{"formula": "otherwise clean 2×1-reconstructed Si(001) under an in-plane strain of −1.5%", "case": "reaction GeH3* → GeH2* + H* (decomposition of an adsorbed fragment; the group's H moves to a surface Si atom that is three or more bonds from its site, and its Ge atom bonds to a surface Si atom that is bonded to its site) at the two atoms of one dimer (Si-GeH3 and Si-H), lateral cell area of 2.29 nm²", "xc": "transition-state theory on HSE06-D3(BJ)//r2SCAN+rVV10", "remark": "r2SCAN+rVV10 missed its lab check on barriers; a bare dimer is flat rather than buckled in some state; a lower path may exist; its electronic state is in doubt; other bonds change too; the path was followed in a higher electronic state", "log10 of the rate constant in s⁻¹ at 400 °C": 5.8, "log10 of the rate constant in s⁻¹ at 600 °C": 7.3, "log10 of the rate constant in s⁻¹ at 800 °C": 8.3, "log10 of the rate constant in s⁻¹ at 1000 °C": 8.9}
{"formula": "Si0.5Ge0.5(100)-(2×1) with one H per dimer atom", "case": "etch step (*Ge)(*GeH)(*Si)SiH + H2O(g) + H2O(g) → (*Ge)(*GeH)(*Si)Si(OH) + H2(g) + H2O(g) (H2O replacing H, with a second H2O as the proton's relay), initial bond lengths at one Si site: Si–H 1.49 Å, Si–Si 2.36 Å, Si–Ge 2.40 and 2.45 Å, cell area 1.22 nm²", "xc": "transition-state theory on ωB97M-V//r2SCAN+rVV10 with a CCSD(T) cluster correction", "remark": "r2SCAN+rVV10 missed its lab check on barriers; one random arrangement of the alloy", "log10 of the rate coefficient in s⁻¹ for crossing the activation barrier from the adsorbed state, 25 °C": -13.6, "log10 of the rate coefficient in s⁻¹ for crossing the activation barrier from the adsorbed state, 250 °C": -3.5, "log10 of the rate coefficient in s⁻¹ for crossing the activation barrier from the adsorbed state, 600 °C": 1.7}
{"formula": "α-cristobalite SiO2(101) surface with a single-silanol density of 4.9 nm⁻²", "case": "reaction O-Hf(NEtMe)3* + glycol → O-Hf(NEtMe)2(OCH2CH2OH)* + HNEtMe (co-reactant's ligand exchange; following O-H* + Hf(NEtMe)4 → O-Hf(NEtMe)3* + HNEtMe; the grafted Hf is bonded to one O and one OH of the surface), lateral cell area of 1.63 nm²", "xc": "transition-state theory on r2SCAN+rVV10", "remark": "this method missed its lab check on barriers", "lg(k/s⁻¹), adsorbed state → TS, at 100 °C": 11.2, "lg(k/s⁻¹), adsorbed state → TS, at 200 °C": 11.4, "lg(k/s⁻¹), adsorbed state → TS, at 300 °C": 11.6, "lg(k/s⁻¹), adsorbed state → TS, at 400 °C": 11.7}